First-principles data

Ba₄In₂O (space group P2₁/m, No. 11), neutral O vacancy defect (Vac_O), 28-atom cell, chemical potentials of the pure elements | r2SCAN+D3(BJ) (remark: doubtful: it includes the strain energy of another functional's geometry) | defect formation enthalpy ΔH_f: 5.8 eV
Ag₃Cu₄ (space group R3, No. 146), neutral Cu vacancy defect (Vac_Cu) (site 2 of 2), 28-atom simulation cell, Ag-rich chemical potentials | MACE-MPA-0 (machine-learned potential) | defect formation enthalpy ΔH_f: 0.9 eV
Mo3VS6Se2 (space group P3m1), neutral Mo vacancy (site 2 of 3), 36-atom cell, from the pure elements | rVV10 | defect formation enthalpy ΔH_f: 5.1 eV
Hf₂FeCu (space group Fm3̄m, No. 225), neutral Cu vacancy defect (Vac_Cu), 32-atom cell, chemical potentials of the pure elements | GGA-PBEsol | defect formation enthalpy ΔH_f: 0.8 eV
Hg2Zn2S3Se (space group Pm), neutral S vacancy (site 2 of 3), 32-atom cell, from the pure elements | r2SCAN+D3(BJ)-ATM (remark: doubtful: it includes the strain energy of another functional's geometry) | defect formation enthalpy ΔH_f: 2.4 eV
La₈PtAs₃Te₄ (space group R3̄m, No. 166), neutral As vacancy defect (Vac_As), 32-atom cell, chemical potentials of the pure elements | TM (remark: doubtful: it includes the strain energy of another functional's geometry) | defect formation enthalpy ΔH_f: 4.1 eV
Sr₂PtH₄ (space group I4/mmm, No. 139), neutral Sr vacancy defect (Vac_Sr), 35-atom cell, chemical potentials of the pure elements | PET-OMAD-S (machine-learned potential) | defect formation enthalpy ΔH_f: 5.2 eV
Sr3InO (space group Pmma), neutral O vacancy, 30-atom cell, from the pure elements | r²SCAN | defect formation enthalpy ΔH_f: 5.7 eV
Cd₃Zn₅S₄Se₄ (space group P3m1, No. 156), neutral Zn self-interstitial (Znᵢ), 48-atom cell, chemical potentials of the pure elements | GGA-PBEsol | defect formation enthalpy ΔH_f: 1.8 eV
LaRhNiSnAs (space group P4/nmm, No. 129), neutral As on the Rh site (As_Rh), 30-atom cell, chemical potentials of the pure elements | r²SCAN | defect formation enthalpy ΔH_f: 0.9 eV
Ca₈As₅Se (space group I4̄, No. 82), neutral Ca vacancy defect (Vac_Ca) (site 1 of 2), 28-atom cell, chemical potentials of the pure elements | GGA-PBEsol | defect formation enthalpy ΔH_f: 3.3 eV
CaMg5La2 (space group C2/m), neutral Mg vacancy (next to 4 Ca and 8 Mg), 32-atom cell, from the pure elements | MACE-MPA-0 (machine-learned potential) (remark: doubtful: it relaxed to a cell whose proportions differ from the given one's by over 8%) | defect formation enthalpy ΔH_f: 1.3 eV
CaAuBi2 (space group P4/nmm), neutral Bi-on-Au antisite, 32-atom cell, from the pure elements | GGA-PBEsol | defect formation enthalpy ΔH_f: 0.8 eV
In₈Te₂Se₃S₃, neutral In on the Se site (In_Se) (site 2 of 3) in a sheet, 32-atom cell, chemical potentials of the pure elements | HSE (remark: doubtful: it includes the strain energy of another functional's geometry) | defect formation enthalpy ΔH_f: 2.8 eV
RbVP2S7 (space group C2), neutral V interstitial, 33-atom cell, from the pure elements | HSE (remark: doubtful: a label or description may not fit the structure that was computed) | defect formation enthalpy ΔH_f: 0.4 eV
InAl₅P₆ (space group C222, No. 21), neutral Cu at an interstitial site (Cuᵢ), 24-atom cell, chemical potentials of the pure elements | PET-OMat-S (machine-learned potential) | defect formation enthalpy ΔH_f: 1.3 eV
Ag2CuAl2 (space group R3m), neutral Cu vacancy, 35-atom cell, from the pure elements | GGA-PBEsol | defect formation enthalpy ΔH_f: 0.8 eV
Li₂SnS₃ (space group C2/c, No. 15), neutral Sn on the S site (Sn_S) (site 2 of 3), 24-atom cell, chemical potentials of the pure elements | HSE (remark: doubtful: it includes the strain energy of another functional's geometry) | defect formation enthalpy ΔH_f: 2.3 eV
Ba₂CuSn₃ (space group Fmmm, No. 69), neutral Cu vacancy defect (Vac_Cu), 24-atom cell, chemical potentials of the pure elements | GGA-PBEsol | defect formation enthalpy ΔH_f: 0.4 eV
InGa₇PSb₇ (space group Cm, No. 8), neutral Sb vacancy defect (Vac_Sb) (site 1 of 7), 32-atom cell, chemical potentials of the pure elements | GGA-PBEsol (remark: doubtful: it relaxed to a cell whose proportions differ from the given one's by over 8%) | defect formation enthalpy ΔH_f: 2.2 eV
Pt3Cu (space group C2/m), neutral N interstitial, 36-atom cell, Pt-rich | PET-MAD-S 1.6 (machine-learned potential) | defect formation enthalpy ΔH_f: 2.5 eV
RuPd7 (space group Fm-3m), neutral Pd vacancy (next to 12 Pd), 32-atom cell, Ru-rich | GGA-PBEsol | defect formation enthalpy ΔH_f: 1.4 eV
Al₅PSb₄ (space group I4̄, No. 82), neutral Sb on the Al site (Sb_Al) (next to 4 Sb), 40-atom cell, chemical potentials of the pure elements | HSE (remark: doubtful: it includes the strain energy of another functional's geometry) | defect formation enthalpy ΔH_f: 2.1 eV
Ag₄Cu₃ (space group I4mm, No. 107), neutral Ag vacancy defect (Vac_Ag) (next to 8 Ag and 5 Cu), 35-atom simulation cell, Ag-rich chemical potentials | GGA-PBEsol | defect formation enthalpy ΔH_f: 1.1 eV